Calculated properties

When an ordered monolayer of the thiol C11H24OS (R-SH → RS* + H*, R = 11-hydroxyundecyl, H* on a surface anion) on clean (101) facet of anatase-phase TiO2 is calculated with BEEF-vdW on rev-vdW-DF2 geometries (remark: not checked against measurements; a small difference, which magnifies errors; at one density or more, protons moved, so the layer isn't quite the equation's product), the reaction energy per additional molecule as coverage goes from 2.58 to 3.45 nm⁻² (negative if favourable) is -1.0 eV and the reaction energy per additional molecule as coverage goes from 3.45 to 5.17 nm⁻² (negative if favourable) is -0.4 eV.
When the product complex of the gas-phase protolysis Ir(EtCp)(chd) + HI → Ir(chd)I + EtCpH (singlet; EtCpH: 1-ethylcyclopentadiene, chd: 1,3-cyclohexadiene) is calculated with PBE0-D3(BJ)//ωB97X-D3(BJ) (remark: not checked against measurements), the relative enthalpy ΔH at 298 K (isolated reactants taken as zero) is -66.7 kJ/mol.
We ran HSE06 on a Si dangling bond (backed by two Si and one Ge, a centre of the Pb family) near the interface of SiO2 on Si0.5Ge0.5(001) strained to Si (0.9 Å into the Si0.5Ge0.5 from interface 1, total charge 0, reaction: Si• + H2 → Si-H + H) (remark: one path at one site in one model; the released atom ends up bonded, not free; this method missed its lab check) and found that its energy of the transition state with respect to the neutral dangling bond plus free H2 is 1.25 eV and its reaction energy ΔEr with non-interacting reactants and non-interacting products is 1.11 eV.
When a surface O atom (bonded to Si; accepting an H bond from N, accepting an H bond from O; 0.4 Å below the adsorbate-free surface's top heavy atom) beside reacted trimethyl(pyrrolidino)silane (turned into C7H18NSi (with H from the slab, with no bond to the surface)) on amorphous SiO2 with 4.1 OH groups/nm² (0.69 nm⁻² coverage) is calculated with r2SCAN on r2SCAN+rVV10 geometries (remark: one small patch, and a learned potential made the glass; the surface is metastable, as it has a lower form; other products may be lower), the atoms-in-molecules (AIM) charge on O in the ground state is -1.52 e and the Q_Bader of O (final state, incl. core-hole charge) is -0.85 e.
When an O atom (bonded to 1 In, 1 Ga and 1 Zn; 3.83 Å from the defect) at an O vacancy holding one H (charge -1; as H on metal; the missing O was bonded to 2 In, 1 Ga and 1 Zn; nearest metals In at 1.5 Å, In at 1.8 Å, In at 2.6 Å, In at 2.8 Å and Ga at 3.4 Å) in amorphous In-Ga-Zn oxide (In:Ga:Zn = 2:3:1) is calculated with LAK on r2SCAN geometries (remark: such values missed their lab check; a learned potential made the glass; metals trap two of the electrons, and in HSE06 such forms are almost never as stable as charge +1), the C_Q (e²qQ/h) of ¹⁷O is -4.48 MHz.
When an O atom (bonded to 4 In; 3.28 Å from the defect) at an O vacancy holding one H (charge +1; as H on metal; the missing O was bonded to 4 In; nearest metals In at 2.1 Å, In at 2.2 Å, In at 2.6 Å, In at 3.0 Å and In at 3.5 Å) in amorphous indium zinc oxide with an atomic In:Zn ratio of 2:1 is calculated with HSE06 on r2SCAN geometries (remark: such values missed their lab check; a learned potential made the glass), the C_Q (e²qQ/h) of ¹⁷O is 1.67 MHz.
When AlPtHf [P-62m] (crystal structure from r2SCAN) is calculated with HSE06, the (ρ₀λ)_a, constant mean free path is 26.8 ×10⁻¹⁶ Ω m², the ρλ along the c axis at constant λ is 8.75 ×10⁻¹⁶ Ω m² and the resistivity-mean free path product ρλ in the constant-λ approximation (from the orientationally averaged conductivity) is 15.9 ×10⁻¹⁶ Ω m².
When H adsorbed on clean NiAl(110), coverage 13.0 nm⁻² (0.92 nm² supercell) is calculated with r2SCAN+rVV10, the avg. Bader partial charge prior to modification, surface Ni binding 2 added H is -1.81 e, the post-modification mean Bader charge of surface Ni bound to 2 added H is -1.26 e, the mean Ni–Al back-bond length before modification, for back bonds that stay intact, surface Ni bonded to 2 of the added H is 2.448 angstrom and the average length of the unbroken Ni–Al back bonds after surface modification, for surface Ni atoms with 2 added H attached is 2.485 angstrom.